According to G0W0 from r2SCAN (with r2SCAN's spin-orbit coupling added), cubic PbTiO3 (space group Pm-3m) has a calculated offset of the smallest direct gap above the band gap in G0W0 with SOC of 0.02 eV.
According to G0W0 from r2SCAN (with r2SCAN's spin-orbit coupling added), lithium yttrium fluoride (LiYF4) (space group I41/a, #88) has a calculated offset of the smallest direct gap above the band gap in G0W0 with SOC of 0.00 eV.